- ScAu2In in Fm-3m: anisotropic Eliashberg theory in PBEsol superconducting critical temperature Tc (anisotropic Migdal–Eliashberg) 1.3 K; vs expt.: ScAu2In (CsCl type, Pm-3m): superconducting temperature = 3.02 K
- RuAsTe in P21/c: DFT (r2SCAN) (remark: without LO-TO splitting) top zone-centre optical mode 264 1/cm
- SrTl4 in I4/mmm: DFT (r2SCAN) energy width of the hyperbolic regime 0.00 eV, C* 3, CIELAB lightness 90, CIE a* 0.00, CIELAB yellow-blue coordinate b* 3, minimum plasma frequency over polarization directions 4.72 eV
- Cs3KHBr5 in P-62m: hybrid DFT (HSE06) computed Eg 5.67 eV
- CaCu5-type ThNi5: r2SCAN, from the Fermi surface mean plasma energy ħω_p 3.70 eV
- HoPd2Si2 in I4/mmm: DFT (r2SCAN) r2SCAN full-QHA average linear CTE at room temperature 12.2 ppm/°C, fraction of the positive contribution to thermal expansion canceled by modes with negative Grüneisen parameters at room temperature (r2SCAN) 0.0 %
- Ta2O4(TeO3) in C2: DFT (r2SCAN) ε∞ 5.02
- Mg3ZnO4 in I4/mmm: DFT (r2SCAN) magnetic moment per atom 0.00 μ_B/atom